Task: estimate the optB88-vdW result for In2AlP3 (indium aluminum phosphide) (space group I-4m2, #119).
Answer: calculated band gap 1.05 eV

Task: estimate the MACE-MPA-0 (machine-learned potential) result for ordered Ge0.25Si0.75O2 (space group Fmm2, #42).
Answer: formation energy per atom -2.65 eV atom⁻¹

Task: estimate the PBEsol result for Y3AlO6 (yttrium aluminum oxide) (space group Cm, #8) (-2.4% biaxial strain in the (001) plane).
Answer: volume per atom 13.4 Å³ per atom

Q: What does PBEsol+D3(BJ) give for LaBi2O4Cl (space group P4/mmm)?
A: The volume per atom is 16.8 Å³ per atom.

Q: What does PET-OMat-S+D3(BJ) (machine-learned potential) give for ordered In0.75Ga0.25Se (space group P3m1, #156) (-3% biaxial strain in the (0001) plane)?
A: The lowest Γ-point phonon frequency excluding acoustic modes (imaginary reported as negative) is 17.12 1/cm.

Q: What does PET-OMat-S (machine-learned potential) give for the Mn-Fe-Pd-Ni compound MnFe2Pd4Ni5 (space group P4mm, #99)?
A: The volume per atom is 12.8 Å³ per atom.

Task: estimate the CHGNet 0.3.0 (machine-learned potential) result for Au2CuInSn (space group P3m1) (-4.5% biaxial strain in the (11-20) plane).
Answer: strain energy -11.16 meV atom⁻¹ and mean biaxial stress (tension positive) -1.385 GPa

Q: What does PW91 give for germanium monosulfide (GeS) (space group P63/mmc, #194) (remark: doubtful: it includes the strain energy of another functional's geometry)?
A: The energy relative to the rock-salt phase is 89.15 meV atom⁻¹.

Q: What does PBE0 give for potassium niobium oxide (KNbO3) (space group Amm2, #38) (-2.25% biaxial strain in the (100) plane)?
A: The calculated minimum vertical band gap is 4.485 eV.

Task: estimate the PBE result for FeB-type titanium monosilicide (at 2 GPa).
Answer: calculated band gap 0.00 eV
Experimentally, TiSi (Pnma) at ambient pressure has a band gap of 0 eV (metallic, no gap).

Task: estimate the r²SCAN result for the Ru-Co-Al compound RuCoAl2 (space group P4/mmm, #123).
Answer: electronic density of states near the Fermi level (within about 0.2 eV) 0.437 states/eV per atom and average Fermi velocity 4.923 10⁵ m/s

Task: estimate the PBE result for MgCdZn2O4 (magnesium cadmium zinc oxide) (space group Amm2, #38) (+2.4% biaxial strain in the (001) plane) (remark: doubtful).
Answer: total (electronic + ionic) dielectric constant 10.2

Task: estimate the HSE06 result for IGZO (InGaZnO4) (space group R3m, #160) (+2.4% biaxial strain in the (0001) plane).
Answer: calculated band gap 2.89 eV
In experiments on unstrained InGaZnO4 (R-3m), the band gap is 3.5 eV (single crystal).

Q: What does PBE give for Ga3InPSb3 (space group R3m, #160) (on the lattice of InGa3AsSb3) (remark: doubtful)?
A: The electronic density of states near the Fermi level (within about 0.2 eV) is 0.032 states/eV per atom.

Q: What does GW (G0W0 from PBEsol) give for HfPtS4 (space group P2/m)?
A: The calculated band gap is 1.51 eV.

Q: What does PBE+D3(BJ) give for B1 silver(I) chloride (+2% biaxial strain in the (001) plane)?
A: The strain energy is 3.108 meV atom⁻¹ and the mean biaxial stress (tension positive) is 1.104 GPa.